We ran PET-OMat-S (machine-learned potential) on the Sc-Pt-Cu-Ga compound Sc$_{4}$PtCu$_{2}$Ga (R$\bar{3}$m) and found that its min. optical phonon freq. at Γ (imag. as negative) is 57.04 cm^-1.
We ran DFT (r2SCAN) on TaAu6Sb (P4/mmm) and found that its min. optical phonon freq. at Γ (imag. as negative) is 23.36 cm^-1.